Computed values

MgEuF$_4$ (Cmc2$_1$) was studied in r²SCAN (remark: the magnetic order is undecided), where its max. atomic moment equals 6.78 μ_B, its magnetization equals 1.02 T and its energy of the lowest non-ferromagnetic order relative to the ferromagnetic state equals 0.0 meV per magnetic atom.
NiCoGe$_2$ (Pmn2$_1$) was studied in r²SCAN (remark: the magnetic order is undecided), where its max. atomic moment equals 0.47 μ_B, its magnetization equals 0.00 T, its magnitude of the spin polarization at the Fermi level equals 0.0 % and its energy of the lowest non-ferromagnetic order relative to the ferromagnetic state equals -4 meV per magnetic atom.
Within GGA-PBE, CoCeSi (P4/nmm) is found to have a max. atomic moment of 0.63 μ_B, a magnetization of 0.26 T, a magnitude of the spin polarization at the Fermi level of 88 % and an energy of the lowest non-ferromagnetic order relative to the ferromagnetic state of 1 meV per magnetic atom.
Within GGA-PBE, CoKS$_2$ (P4/nmm) is found to have a max. atomic moment of 1.82 μ_B, a magnetization of 0.00 T, a magnitude of the spin polarization at the Fermi level of 0.0 % and an energy of the lowest non-ferromagnetic order relative to the ferromagnetic state of -168 meV per magnetic atom.